PBEsol predicts that monoclinic ScNbO4 (scandium niobium oxide) in C2/c has a Hill-averaged shear modulus GH of 57.52 GPa, an E_Hill of 154.6 GPa, a Poisson's ratio (Hill) of 0.344, a polycrystalline longitudinal sound velocity of 6.847 km/s and a vt (polycrystal) of 3.339 km/s.
HSE06 gives rhombohedral ordered In0.75Ga0.25P0.25Sb0.75 in R3m a V/N of 31.1 Å3/atom.
PBEsol predicts that tetragonal CsKS (cesium potassium sulfide) in P4/nmm has a ΔHf of -1.07 eV atom⁻¹.
RPA@r2SCAN gives tetragonal Li2SrTiO4 (lithium strontium titanium oxide) in I-42m a ΔHf of -2.89 eV atom⁻¹.